DFT results

Compound; Symmetry; Method; V/N [Å^3/atom]
RbPbBr3; Pnma; MACE-MPA-0 (machine-learned potential); 38.6